crystal	system	method	remark	harmonic wavenumber of the band's lowest mode [cm-1]	harmonic wavenumber of the band's highest mode [cm-1]
Rh(111) with no preadsorbed species	band of the up-and-down vibration of H bonded to three Rh (mixed with the in-plane vibration of H bonded to three Rh; 3 modes per cell) at the reacting site before the step SiH3* → SiH2* + H* (earlier: SiH4 dissociates at its bond to H), computational cell 1.0 nm² in area	r2SCAN+rVV10	such values missed their lab check in r2SCAN+rVV10; two H had left the Si atom beforehand, which the equation doesn't show	1221	1249